First-principles data

Within HSE06, a complex of a Ge atom occupying a Ga lattice site and F in an interstitial position in wurtzite GaN (charge +1, spin 1/2, about C1 symmetry, nucleus: Ga with 4 N at 1.94 to 2.00 Å, 1.94 Å from the atom with the most spin) (remark: this charge is never the stable one) is found to have a nuclear quadrupole coupling constant (NQCC) of gallium-69 of -18.1 MHz, a nuclear quadrupole coupling asymmetry η of 0.44, a ∫(ρ↑ − ρ↓) dV over the atom's Voronoi cell of -0.007 electrons, a s-orbital spin population in the atom's PAW sphere of -0.004 electrons, a p-orbital spin population in the atom's PAW sphere of -0.010 electrons and a d-orbital spin population in the atom's PAW sphere of 0.004 electrons.